Relaxed structures from a DFT study of the aqueous cleavage of the Ge-O bond of Ge(OH)3-OSiH3 (a cluster model of SiGe's oxide) by two HF; 3 further explicit waters, its parts already together

They can include metastable forms and fragments. Learned potentials proposed many of the starting structures.

An intermediate (2 F, 1 Ge, 14 H, 7 O and 1 Si atoms, singlet), relaxed in B3LYP-D4 in a continuum of water:
25
pbc="F F F"
O -0.563 1.429 0.75
Ge -1.539 0.687 -0.565
O -1.389 1.257 -2.251
O -2.441 -0.814 -0.17
O 0.089 -0.409 -0.988
Si 1.096 -0.326 -2.337
F 2.866 -0.403 1.838
F -2.996 1.725 -0.18
O 2.078 1.693 0.965
O -1.519 -1.739 2.338
O 0.776 -1.872 0.887
H -1.073 2.111 1.216
H -2.064 1.923 -2.458
H -2.03 -1.586 -0.592
H 1.595 1.054 -2.509
H 2.218 -1.242 -2.033
H 0.372 -0.785 -3.54
H 1.093 1.613 0.826
H 2.552 0.499 1.45
H 1.531 -1.429 1.332
H 2.46 1.899 0.097
H -2 -1.357 1.571
H -1.521 -1.038 3.008
H 0.013 -1.842 1.523
H 0.397 -1.048 -0.177

The products' complex (2 F, 1 Ge, 14 H, 7 O and 1 Si atoms, singlet), relaxed in B3LYP-D4 in a continuum of water:
25
pbc="F F F"
O 1.533 0.774 -1.441
Ge -0.241 1.654 -1.574
O -0.801 0.093 -2.211
O -0.074 2.127 0.14
O -1.729 -0.731 1.194
Si -2.405 -1.874 0.215
F 0.522 2.784 -2.706
F -1.858 2.474 -1.771
O 1.614 -1.601 -0.531
O 1.773 1.405 2.032
O 0.82 -1.107 2.007
H 1.549 -0.193 -1.064
H -1.749 0.139 -2.418
H 1.168 1.724 1.321
H -3.169 -2.872 1.01
H -3.344 -1.185 -0.702
H -1.369 -2.598 -0.565
H 1.236 -0.211 2.127
H 0.934 -2.141 -0.965
H -0.816 -0.89 1.548
H 2.202 1.286 -0.954
H 1.336 -1.544 0.42
H 2.663 1.465 1.654
H -0.835 2.65 0.44
H 1.041 -1.629 2.793

An intermediate (2 F, 1 Ge, 14 H, 7 O and 1 Si atoms, singlet), relaxed in B3LYP-D4 in a continuum of water:
25
pbc="F F F"
O -0.113 -1.227 0.602
Ge -0.883 0.577 0.957
O -2.51 -0.281 1.028
O -1.207 0.798 -1.051
O 0.752 1.29 0.592
Si 2.076 1.485 1.536
F -1.662 2.209 1.209
F -0.521 0.365 2.733
O 1.812 -1.363 -1.15
O -2.233 -2.727 -0.051
O 0.968 0.839 -2.591
H -0.785 -1.915 0.334
H -3.223 0.365 1.144
H -2.65 -1.922 0.341
H 3.152 2.032 0.67
H 1.84 2.441 2.649
H 2.548 0.2 2.115
H -1.823 0.14 -1.413
H 2.691 -1.23 -0.763
H 1.479 1.659 -2.486
H 0.652 -1.267 -0.061
H 1.651 -0.574 -1.717
H -2.439 -3.449 0.562
H -0.397 0.812 -1.64
H 0.824 0.744 -3.546
